Formula	Space group	Functional	Cell volume per atom [A^3/atom]
RuBeSi	I4mm	PBE	11
CrFe2GaGe2	Amm2	r²SCAN	15
AuCsI2Cl	I4/mmm	r²SCAN	39
TlCoF6	P-1	r2SCAN+U	14